Calculated properties

Within PET-OMat-S (machine-learned potential), orthorhombic W-Ru-Rh-Pt compound WRuRhPt (Pmmm) (remark: without LO-TO splitting) is found to have an ω_max(Γ) of 203 cm^-1.
triclinic Ag₂TlBiI₄Br₂ (P1) (constrained to the Na₂TlBiI₄Br₂ lattice) was studied in PBEsol (remark: without LO-TO splitting), where its ω_max(Γ) equals 147 cm^-1.